Calculated properties

When DyFe₄Si₂ [Pnnm] is calculated with r2SCAN, the net moment without 4f moments is 9.14 μB per formula unit, the magnetisation without 4f moments is 1.07 T and the spin polarisation at Fermi level percent without 4f moments is 26.
When ErCo2Ge2 [I4/mmm] is calculated with r2SCAN, the net moment without 4f moments is 0.00 μB per formula unit.
When Ho$_5$Tc$_2$O$_{12}$ [No. 12] is calculated with r2SCAN, the net moment without 4f moments is 0.00 μB per formula unit.
When Ho$_2$CrS$_4$ [No. 29] is calculated with r2SCAN, the net moment without 4f moments is 0.00 μB per formula unit.
When Er$_2$Co$_3$Si$_5$ [No. 15] is calculated with r2SCAN, the net moment without 4f moments is 0.66 μB per formula unit, the magnetisation without 4f moments is 0.053 T and the spin polarisation at Fermi level percent without 4f moments is -2.
When NdMnPO [No. 129] is calculated with r2SCAN, the net moment without 4f moments is 0.00 μB per formula unit.
When Cu₂ErGaO₇Sr₂ [Ima2] is calculated with r²SCAN+U, the net moment without 4f moments is 0.00 μB per formula unit.
When NdCo₃P₂ [Pmmn] is calculated with r2SCAN, the net moment without 4f moments is 1.26 μB per formula unit, the magnetisation without 4f moments is 0.18 T and the spin polarisation at Fermi level percent without 4f moments is 35.